- monoclinic HfTi2IrSi4 in Pm, (001) biaxial strain, ε = +1.2%: DFT (r2SCAN) unit cell dimension a 5.045 Å, unit cell dimension b 3.822 Å, unit-cell parameter c 6.266 Å, density ρ 7.956 g/cm^3, mean NN distance 2.518 Å, minimum first-shell distance around Hf 2.650 Å
- trigonal InGaAl2O6 in P-3m1: DFT-PBEsol average volume per atom 10 A^3/atom